Calculated properties

Within DFT (PBEsol), a Fe substitutional on Ag (Fe(Ag)) in chalcopyrite silver indium ditelluride (sublattice concentration 1/8) is found to have a net magnetic moment of the simulation cell (spin only) of 3.074 Bohr magnetons and a max. atomic spin moment ms of 2.716 Bohr magnetons.